- La3Ti2N3O4 [I-4m2], -3% biaxial strain in the (001) plane: CHGNet 0.3.0 (machine-learned potential) E$_{strain}$ 18.06 meV atom⁻¹, mean biaxial stress (tension positive) -7.188 GPa